Computed values

At the rev-vdW-DF2 level, Ru(CO)<sub>2</sub>(ads) on Ru(10-15) shows a shortest bond between an Ru atom of the adsorbate and an Ru atom of the surface of 2.51 Å, a shortest interfacial C–Ru bond, adsorbate C to surface Ru of 1.97 Å, a longest ruthenium-carbon bond length in the adsorbate of 2.11 Å and a carbon–oxygen bond length in the adsorbate of 1.19 Å.